{"compound": "second intermediate in the aqueous cleavage of the B-N bond of B(NH2)2-NHB(NH2)2 (a cluster model of boron nitride) by acid hydrolysis with H3O⁺", "system": "3 further explicit waters, etchant at 1 mol/L, associative path; at this point: adduct", "method": "ωB97M-V/SMD//B3LYP-D4", "Wiberg bond order between the central B and the leaving N": 0.81, "charge of the central B in Knizia's intrinsic atomic orbital scheme [e]": 0.79, "IAO partial charge of the leaving nitrogen atom [e]": -0.84, "WBI of the newly formed B–O bond": 0.85}